At the AM05 level, NaHg2LaP2 in P-3m1 shows a density of states within about 0.2 eV of the Fermi level of 0.311 states/eV per atom. According to AM05, δ-AuSn (+0.75% axial strain in the [0001] direction) has a density of states within about 0.2 eV of the Fermi level of 0.332 states/eV per atom and a mean Fermi velocity of 11.68 10⁵ m/s. At the r²SCAN level, InB₄N₂As₃ in R3m shows a density of states within about 0.2 eV of the Fermi level of 0.106 states/eV per atom. According to WC, YGe₂ in I4₁/amd has a density of states within about 0.2 eV of the Fermi level of 0.345 states/eV per atom. According to GAM, ScGa2 in Cmcm (remark: doubtful: it relaxed to a cell whose proportions differ from the given one's by over 8%) has a density of states within about 0.2 eV of the Fermi level of 0.624 states/eV per atom. According to v2-sregTM, V₂IrRh in Cmmm (shear strain of +1.8% between the [100] and [001] directions) has a density of states within about 0.2 eV of the Fermi level of 0.614 states/eV per atom. At the vdW-DF level, Mo₃Pt₄Co in Cmm2 shows a density of states within about 0.2 eV of the Fermi level of 0.988 states/eV per atom. At the GGA-PBEsol level, Cu4SnSb in P4mm shows a density of states within about 0.2 eV of the Fermi level of 0.287 states/eV per atom, a shear modulus (Hill average) of 42.55 GPa, a Young's modulus (Hill average) of 112.9 GPa, an elastic constant C11 of 159.2 GPa, an elastic constant C12 of 66.60 GPa and an elastic constant C13 of 86.00 GPa. At the TPSS level, Ta2Se3 in P21/m (+1.5% uniaxial strain along [100], other dimensions held) shows a density of states within about 0.2 eV of the Fermi level of 0.428 states/eV per atom. At the HSE06 level, Ta3VCrN5 in R3m shows a density of states within about 0.2 eV of the Fermi level of 0.197 states/eV per atom, a spin polarisation near the Fermi level of -36.64 % and a largest spin moment on one atom of 2.522 μB. According to r²SCAN, IrCo₂NiSi₄ in Pmmm has a density of states within about 0.2 eV of the Fermi level of 0.452 states/eV per atom. At the GGA-PBEsol level, Sn4CSi3 in Amm2 (-1% biaxial strain in the (001) plane) shows a density of states within about 0.2 eV of the Fermi level of 0.104 states/eV per atom, an energy relative to the unstrained cell of 1.622 meV/atom and a mean in-plane stress, positive in tension of -1.069 GPa. At the GGA-PBEsol level, HfRu₅Al₄ in P4/mmm (under an applied pressure of 5 GPa) shows a density of states within about 0.2 eV of the Fermi level of 0.762 states/eV per atom. At the LDA level, Ba₂ScSe₄ in I4/mmm (remark: doubtful: the average over energy may be far from the value at the Fermi level itself, and can even change the other way) shows a density of states within about 0.2 eV of the Fermi level of 1.027 states/eV per atom. According to PBEsol+SOC, InB₂ in P6/mmm has a density of states within about 0.2 eV of the Fermi level of 0.274 states/eV per atom. At the mBEEF level, Heusler FeCo₂Ge ((001)-plane biaxial strain: +1%) shows a density of states within about 0.2 eV of the Fermi level of 0.168 states/eV per atom, a mean Fermi velocity of 9.065 10⁵ m/s, a spin polarisation near the Fermi level of 81.34 %, a largest spin moment on one atom of 3.085 μB, an energy relative to the unstrained cell of 1.553 meV/atom and a mean in-plane stress, positive in tension of 2.502 GPa.